First-principles data

HfZr2Ga4 (Immm, #71)
functional: HSE06
formation energy per atom: -0.60 eV atom⁻¹

α-ThSi2-type LaSi2 (I41/amd)
functional: MACE-MPA-0 (machine-learned potential)
formation energy per atom: -0.68 eV atom⁻¹
measured: formation enthalpy = -183 kJ/mol (298 K)